Formula; System; Functional; Remark; EA [eV]
americium oxybromide; atomically thin sheet, under an in-plane biaxial strain of +1.5%; HSE; doubtful; 4.43
Sn2SeTe; atomically thin sheet, under an in-plane biaxial strain of -2.4%; HSE; -; 3.42
BiSb3SeTe5; atomically thin sheet, uniaxial strain of +2% in the sheet plane, transverse to the shortest primitive vector; HSE06@PBE; doubtful; 4.25
GeBiSbS4; sheet; GGA-PBEsol; doubtful; 5.91
cadmium bromide; atomically thin sheet, at the lattice parameters of CdCl2; HSE06@PBE; -; 3.34
TiHf3S8; atomically thin sheet; HISS; -; 5.32
indium monosulfide; atomically thin sheet; GGA-PBEsol; -; 4.49
MoSnS4; atomically thin sheet; HSEsol; -; 5.89
B2NSb; atomically thin sheet, under an in-plane biaxial strain of +0.75%; LAK; -; 4.24
Sn4Se3Te; atomically thin sheet, under an in-plane biaxial strain of +2.25%; LDA; -; 3.77
GaB3N2P2; atomically thin sheet, uniaxial strain of +2% in the sheet plane, transverse to the shortest primitive vector; r²SCAN; doubtful; 3.42
Ga2TeSe; atomically thin sheet; GGA-PBEsol; doubtful; 4.17
SnGeS3; atomically thin sheet, under an in-plane biaxial strain of +2%; LDA; -; 3.90
SnInBiTe4; sheet; HSE; doubtful; 4.80
Hf3S4Se2; atomically thin sheet; GGA-PBEsol; -; 5.13
Hf2SSe3; atomically thin sheet; HSE03; -; 4.88
antimony(III) telluride; atomically thin sheet; WC; -; 4.24
Pb2SeTe; atomically thin sheet; LDA; -; 3.89
Hg6TeS3Se2; atomically thin sheet, under an in-plane biaxial strain of +2.4%; LDA; doubtful; 5.30
SnGeSe4; sheet; PBEsol+D3; -; 5.39
titanium disulfide; atomically thin sheet, at the lattice parameters of HfS2; rev-vdW-DF2; -; 5.94
zirconium nitride iodide; atomically thin sheet, at the lattice parameters of UNI; r²SCAN; -; 4.59
ZnCl2; sheet; r²SCAN; -; 2.83
indium monoselenide; atomically thin sheet; r²SCAN; -; 4.27